Simulation summary

dried amorphous SiO2, with strained, exposed Si and 1.4 free OH per nm², Si atom (in C3H9Si; bonded to 3 C, and to O of the surface) of the adsorbed product of the step O-H* + SiMe3(NMe2) → O-SiMe3* + HNMe2, coverage 0.69 per nm²; r2SCAN ΔSCF on r2SCAN+rVV10 geometries (remark: not checked against measurements; one small patch, and a learned potential made the glass; the surface is metastable, as it has a lower form; the product may have lower forms); chemical shift of the silicon 2p3/2 binding energy relative to Si with one N and 3 C neighbours in N,N-dimethyltrimethylsilylamine vapour: 0.48 eV; initial-state part of the Si 2p3/2 shift (relative to Si bonded to N and 3 C in gaseous SiMe3(NMe2)): 0.88 eV; final-state (screening) part of the Si 2p3/2 shift (relative to Si bonded to N and 3 C in gaseous SiMe3(NMe2)): -0.40 eV
amorphous InGaZnO4, O atom (bonded to 2 In and 1 Ga; 3.40 Å from the defect) at an O vacancy holding one H (charge +1; as H on metal; the missing O was bonded to 1 In, 1 Ga and 1 Zn; nearest metals Ga at 1.8 Å, Zn at 2.1 Å, In at 2.4 Å, Zn at 3.0 Å and Ga at 3.5 Å); HSE06 on r2SCAN geometries (remark: such values missed their lab check; a learned potential made the glass; includes a lasting rearrangement of the glass); ¹⁷O quadrupole coupling C_Q (eQV_zz/h): 7.03 MHz
the reaction Ru(EtCp)* → Ru* + (EtCp)* on Ru(10-15); rev-vdW-DF2 (remark: this method puts whole depositions too far uphill); reaction energy at infinite separation of the adsorbed species: 0.40 eV
HfO2(-111) (monoclinic, hydroxylated, 2.3 terminal OH nm⁻² + 2.3 bridging OH nm⁻²), Hf atom (bonded to 4 F, and to 2 O of the surface) of intact adsorbed HfF4, adsorbed at a surface density of 0.76 × 10¹⁴ per cm²; r2SCAN ΔSCF on r2SCAN+rVV10 geometries (remark: its lab check passed, but had no case like this; its calibration, in a metal, may not carry over; less sure for a transition metal in a compound); Hf 4f7/2 core-electron binding energy (CEBE) from the adsorbate-free substrate's vacuum level on a scale anchored to one measured line: 22.31 eV
Cl-Si(100) surface (2×1, 1 Cl on each dimer atom), etch step (*Si)2(*SiCl)SnCl + HCl(g) → (*Si)(*SiCl)SnCl2 + *SiH (HCl breaking the Sn-Si back bond; Sn in place of the reacting Si atom), 1.18 nm² surface cell; rev-vdW-DF2//r2SCAN+rVV10 (remark: r2SCAN+rVV10 missed its lab check on barriers; a higher saddle may lie on the way; a lower path may exist); ΔE‡ relative to the adsorbed reactants: 1.47 eV; transition-state energy relative to the separated reactants: 1.28 eV; reverse activation energy: 1.10 eV; overall energy barrier (largest rise from any state to a later one): 1.47 eV
pristine Mo(110) surface, reaction N2H4 → NH2* + NH2* (dissociative adsorption), 1.12 nm² surface cell; rev-vdW-DF2//r2SCAN+rVV10 (remark: not checked against measurements); E_ads of the unreacted molecule (negative = bound): -1.74 eV; ΔE_rxn from the separated reactants to the product: -4.34 eV; E_rxn at the most stable site found (product vs. separated reactants): -4.39 eV
gas-phase reaction Zn(C2H5)Cl → ZnHCl + C2H4; RPBE//PBE0-D3(BJ) (remark: not checked against measurements); ΔH_298K of reaction: 90.7 kJ mol⁻¹
gaseous NiCl2(OMe2)⁻, in loosely held pieces, anion of: dichloro(dimethyl ether)nickel; ωB97M-V//ωB97X-D3(BJ); spin degeneracy of the electronic ground state: 2